Calculations on SbBS [R-3m] with r2SCAN+rVV10 yield a K0 of 54 GPa.

In the lab, ReO3 (Pm-3m) shows a bulk modulus of 200 GPa (isothermal, linear PV fit). Calculations on cubic ReO3 [Pm-3m] with PBEsol yield a K0 of 259 GPa.

With PET-OMAD-S (machine-learned potential), we obtain for tetragonal Nb-In compound Nb₈In [I4/mmm, No. 139] a K0 of 142 GPa.

Calculations on CaCoGe [C2/m] (at 6 GPa) with PET-OMAD-S (machine-learned potential) yield a K0 of 83 GPa.

With PET-OMat-S (machine-learned potential), we obtain for hexagonal AsC₂Hf₄Pb [P6̄m2, No. 187] a K0 of 143 GPa.

With PET-OMAD-S (machine-learned potential), we obtain for rhombohedral MgHg₆S₇ (magnesium mercury sulfide) [R3m, No. 160] a K0 of 58 GPa.

With GFN1-xTB (tight binding), we obtain for tetragonal ordered Sn₀.₁₂₅Si₀.₈₇₅ [P4̄m2, No. 115] (same cell size and shape as GeSi₇) a K0 of 100 GPa.

Calculations on trigonal Ta-W-Mo compound Ta₄W₂Mo₃ [P3̄m1, No. 164] with PET-OMAD-S (machine-learned potential) yield a K0 of 229 GPa.

Calculations on tetragonal Co-Pt-Ni-Ag compound CoPtNi₂Ag₄ [I4mm, No. 107] with PET-OMat-S (machine-learned potential) yield a K0 of 128 GPa.

Calculations on BaBi2O4 [R-3m] with HSE06+D3 yield a K0 of 44 GPa.

Calculations on trigonal F₆GeLiRb [P312, No. 149] with PET-MAD-S 1.6 (machine-learned potential) yield a K0 of 31 GPa.

With PBEsol, we obtain for orthorhombic Ge₂Si₂TiV [F222, No. 22] a K0 of 152 GPa.

With PET-MAD-S 1.6+D3(BJ) (machine-learned potential), we obtain for monoclinic C₃Ge₂InNSi [Pm, No. 6] a K0 of 184 GPa.

With PET-OMat-S (machine-learned potential), we obtain for trigonal Na₂MoF₆ (sodium molybdenum fluoride) [P3̄1m, No. 162] a K0 of 43 GPa.

Calculations on cubic NaPrRuH₆ (sodium praseodymium ruthenium hydride) [F4̄3m, No. 216] with SevenNet-0 (machine-learned potential) yield a K0 of 55 GPa.

With MACE-MPA-0 (machine-learned potential), we obtain for monoclinic Cu-Au-In compound Cu₄AuIn [C2/m, No. 12] a K0 of 114 GPa.

With PBEsol, we obtain for tetragonal Fe-Ni-Sn compound Fe₂NiSn [P4/mmm, No. 123] a K0 of 168 GPa.

Calculations on Ti3VC3 [Cmcm] with GFN1-xTB (tight binding) yield a K0 of 227 GPa.

Calculations on tetragonal N₂OZr₂ [I4/mmm, No. 139] with SevenNet-l3i5+D3(BJ) (machine-learned potential) yield a K0 of 146 GPa.

Calculations on cubic Ti-Ag compound TiAg [Pm3̄m, No. 221] with PET-OMat-S (machine-learned potential) yield a K0 of 105 GPa.

With r2SCAN+D3(BJ), we obtain for trigonal H₂O₆P₂Zr [P3̄m1, No. 164] a K0 of 46 GPa.

Calculations on tetragonal Sc-Ir-Rh-Pb compound Sc₃IrRhPb [I4/mmm, No. 139] with PET-MAD-S 1.6 (machine-learned potential) yield a K0 of 89 GPa.

With r2SCAN, we obtain for cubic AsBa₄Te₃ [Pm3̄m, No. 221] a K0 of 31 GPa.

Calculations on tetragonal HfW₂N (hafnium tungsten nitride) [P4/nmm, No. 129] (same cell size and shape as HfTa₂N) with PET-OMAD-S (machine-learned potential) yield a K0 of 203 GPa.